Simulation summary

Formula  Space group  Theory  V/N [Å3/atom]
Cs2BaSnTe4  I-42m  r2SCAN+rVV10  42.5
TiSnO2  P21  r2SCAN+U+rVV10  16.6